[CCSD(T)//ωB97X-D3(BJ)] loss of O⁻ from WOF on gas-phase electron attachment to leave neutral WF (remark: not checked against measurements): thermochemical threshold energy at 0 K = 6.40 eV
[B2GP-PLYP-D3(BJ)//ωB97X-D3(BJ)] gas-phase ion-pair formation e⁻ + AsH2(NHtBu) → AsH(NHtBu)⁺ + H⁻ + e⁻ (remark: not checked against measurements): thermochemical threshold energy at 0 K = 8.89 eV
[ωB97M-V//ωB97X-D3(BJ)] the gas-phase ion-pair formation e⁻ + In(MeCp)Me → In(MeCp)⁺ + CH3⁻ + e⁻ (remark: not checked against measurements; a structure keeps a stray imaginary mode): thermochemical threshold energy at 0 K = 7.70 eV
[PBE0-D3(BJ)//ωB97X-D3(BJ)] the gas-phase dissociative electron attachment e⁻ + ZrCl2(OEt) → ZrCl(OEt) + Cl⁻ (remark: not checked against measurements; a ground state's spin is unsure): thermochemical threshold energy at 0 K = 1.81 eV
[CCSD(T)//ωB97X-D3(BJ)] the gas-phase dissociative electron attachment e⁻ + SnH3(vinyl) → SnH2(vinyl) + H⁻ (remark: not checked against measurements): thermochemical threshold energy at 0 K = 2.48 eV
[B2GP-PLYP-D3(BJ)//ωB97X-D3(BJ)] reaction RuI2(CO)4(g) + e⁻ → RuI2(CO)3(g) + CO⁺(g) + 2e⁻ (remark: not checked against measurements): thermochemical threshold energy at 0 K = 15.41 eV
[PBE0-D3(BJ)//ωB97X-D3(BJ)] electron-induced dipolar dissociation of gaseous SiCl(NH2) into SiCl⁺ and NH2⁻ (remark: not checked against measurements): thermochemical threshold energy at 0 K = 11.28 eV
[r2SCAN-D4//ωB97X-D3(BJ)] gas-phase ion-pair formation e⁻ + WCp(CO)2 → WCp(CO)⁻ + CO⁺ + e⁻ (remark: not checked against measurements; a ground state's spin is unsure): thermochemical threshold energy at 0 K = 15.40 eV
[CCSD(T)//ωB97X-D3(BJ)] dissociative attachment of a free electron to SiFClBrI (gas phase, products SiFClI⁻ and Br) (remark: not checked against measurements): thermochemical threshold energy at 0 K = 0.92 eV
[r2SCAN-D4//ωB97X-D3(BJ)] gas-phase ion-pair formation e⁻ + SiI(OMe)2 → SiI(OMe)⁻ + OCH3⁺ (rearranged) + e⁻ (remark: not checked against measurements): thermochemical threshold energy at 0 K = 9.46 eV
[r2SCAN-D4//ωB97X-D3(BJ)] gas-phase dissociative ionization e⁻ + Nb(NtBu)H3 → Nb(NtBu)H2⁺ (rearranged) + H + 2 e⁻ (remark: not checked against measurements; a ground state's spin is unsure): thermochemical threshold energy at 0 K = 9.99 eV
[PBE0-D3(BJ)//ωB97X-D3(BJ)] gas-phase dissociative ionization e⁻ + TaCl3(NMe2) → TaCl3 + NMe2⁺ + 2 e⁻ (remark: not checked against measurements; a ground state's spin is unsure; the ion is taken intact, though it has a lower isomer): thermochemical threshold energy at 0 K = 12.48 eV